At the ensemble Monte Carlo (on r2SCAN's valleys corrected by HSE06) level, Be$_4$Si$_3$S$_{10}$ in C222 (bands: hse06, direction: fastest, kelvin: 300, field: 20, length: 50) shows a maximum electron drift velocity of 1.14 10⁷ cm/s, an E-field to attain 90% of max. electron velocity of 85 kV/cm, a relative decrease in electron velocity between the peak-velocity field and twice that field of 10 %, an electron drift velocity under an applied field of 20 kV/cm of 0.56 10⁷ cm/s, an electron ⟨E⟩ at 20 kV/cm of 0.059 eV and a mean electron velocity over the first 50 nm of travel (E = 20 kV/cm) of 0.48 10⁷ cm/s.

At the ensemble Monte Carlo (on r2SCAN's valleys corrected by HSE06) level, MgZn$_3$GaAsSe$_4$ in R3m (bands: hse06, direction: fastest, kelvin: 300, field: 100, length: 50) shows a maximum electron drift velocity of 1.96 10⁷ cm/s, an E-field to attain 90% of max. electron velocity of 19 kV/cm, a field E$_{peak}$ of maximum electron drift velocity of 26 kV/cm, a relative decrease in electron velocity between the peak-velocity field and twice that field of 27 %, an electron drift velocity under an applied field of 100 kV/cm of 0.99 10⁷ cm/s and an electron ⟨E⟩ at 100 kV/cm of 0.875 eV.

At the ensemble Monte Carlo (on r2SCAN's valleys corrected by HSE06) level, Ag$_2$SiS$_3$ in Cmc2$_1$ (bands: hse06, direction: fastest, kelvin: 300, field: 100, length: 50) shows a maximum electron drift velocity of 1.53 10⁷ cm/s, an E-field to attain 90% of max. electron velocity of 47 kV/cm, a field E$_{peak}$ of maximum electron drift velocity of 65 kV/cm, a relative decrease in electron velocity between the peak-velocity field and twice that field of 32 %, an electron drift velocity under an applied field of 100 kV/cm of 1.28 10⁷ cm/s and an electron ⟨E⟩ at 100 kV/cm of 0.343 eV.

At the ensemble Monte Carlo (on r2SCAN's valleys corrected by HSE06) level, HgCdS$_2$ in P$\bar{4}$m2 (bands: hse06, direction: fastest, kelvin: 300, field: 100, length: 50) shows a maximum electron drift velocity of 2.10 10⁷ cm/s, an E-field to attain 90% of max. electron velocity of 28 kV/cm, a mean electron velocity over the first 50 nm of travel (E = 100 kV/cm) of 3.40 10⁷ cm/s and a μ$_e$ along the field (Monte Carlo) of 800 cm²/Vs.

According to ensemble Monte Carlo (on r2SCAN's valleys corrected by HSE06, with an input set by hand), Be$_4$TeSe$_3$ in I$\bar{4}$2m (bands: hse06, direction: fastest, kelvin: 300, field: 100, length: 50, deformation: 1.22) (remark: with an input chosen by hand) has a maximum electron drift velocity of 1.59 10⁷ cm/s, an E-field to attain 90% of max. electron velocity of 110 kV/cm, a relative decrease in electron velocity between the peak-velocity field and twice that field of 9 %, an electron drift velocity under an applied field of 100 kV/cm of 1.41 10⁷ cm/s, an electron ⟨E⟩ at 100 kV/cm of 0.092 eV and a mean electron velocity over the first 50 nm of travel (E = 100 kV/cm) of 1.35 10⁷ cm/s.

According to ensemble Monte Carlo (on r2SCAN's valleys corrected by HSE06), Li$_2$Zn$_3$GeP$_4$ in I$\bar{4}$2m (bands: hse06, direction: fastest, kelvin: 300, field: 100, length: 50) has a maximum electron drift velocity of 1.15 10⁷ cm/s, an E-field to attain 90% of max. electron velocity of 30 kV/cm, a relative decrease in electron velocity between the peak-velocity field and twice that field of 17 %, an electron drift velocity under an applied field of 100 kV/cm of 0.94 10⁷ cm/s, an electron ⟨E⟩ at 100 kV/cm of 0.228 eV and a mean electron velocity over the first 50 nm of travel (E = 100 kV/cm) of 1.30 10⁷ cm/s.

At the ensemble Monte Carlo (on r2SCAN's valleys corrected by HSE06) level, BiScO$_4$ in P$\bar{4}$2$_1$m (bands: hse06, direction: fastest, kelvin: 300, field: 300, length: 50) shows a maximum electron drift velocity of 1.78 10⁷ cm/s, an E-field to attain 90% of max. electron velocity of 280 kV/cm, a relative decrease in electron velocity between the peak-velocity field and twice that field of 19 %, an electron drift velocity under an applied field of 300 kV/cm of 1.64 10⁷ cm/s, an electron ⟨E⟩ at 300 kV/cm of 0.138 eV and a mean electron velocity over the first 50 nm of travel (E = 300 kV/cm) of 1.59 10⁷ cm/s.

At the ensemble Monte Carlo (on r2SCAN's valleys corrected by HSE06) level, Ga$_2$Se$_5$ in P2$_1$2$_1$2 (bands: hse06, direction: fastest, kelvin: 300, field: 100, length: 50) shows a maximum electron drift velocity of 0.54 10⁷ cm/s, an E-field to attain 90% of max. electron velocity of 95 kV/cm, a relative decrease in electron velocity between the peak-velocity field and twice that field of 15 %, an electron drift velocity under an applied field of 100 kV/cm of 0.50 10⁷ cm/s, an electron ⟨E⟩ at 100 kV/cm of 0.107 eV and a mean electron velocity over the first 50 nm of travel (E = 100 kV/cm) of 0.51 10⁷ cm/s.

According to ensemble Monte Carlo (on r2SCAN's valleys corrected by HSE06), MgIn$_2$SiP$_4$ in I$\bar{4}$2m (bands: hse06, direction: fastest, kelvin: 300, field: 100, length: 50) has a maximum electron drift velocity of 0.97 10⁷ cm/s, an E-field to attain 90% of max. electron velocity of 29 kV/cm, a relative decrease in electron velocity between the peak-velocity field and twice that field of 3 %, an electron drift velocity under an applied field of 100 kV/cm of 0.94 10⁷ cm/s, an electron ⟨E⟩ at 100 kV/cm of 0.211 eV and a mean electron velocity over the first 50 nm of travel (E = 100 kV/cm) of 1.21 10⁷ cm/s.

According to ensemble Monte Carlo (on r2SCAN's valleys corrected by HSE06), CsLaCd$_2$Te$_2$S$_2$ in R$\bar{3}$m (bands: hse06, direction: fastest, kelvin: 300, field: 100, length: 50) (remark: still rising where the simulation ends) has a maximum electron drift velocity of 1.22 10⁷ cm/s.

At the ensemble Monte Carlo (on r2SCAN's valleys corrected by HSE06) level, InAlSe$_3$ in Cm (bands: hse06, direction: fastest, kelvin: 300, field: 100, length: 50) shows a maximum electron drift velocity of 1.46 10⁷ cm/s, an E-field to attain 90% of max. electron velocity of 34 kV/cm, a field E$_{peak}$ of maximum electron drift velocity of 45 kV/cm, a relative decrease in electron velocity between the peak-velocity field and twice that field of 30 %, an electron drift velocity under an applied field of 100 kV/cm of 0.97 10⁷ cm/s and an electron ⟨E⟩ at 100 kV/cm of 0.458 eV.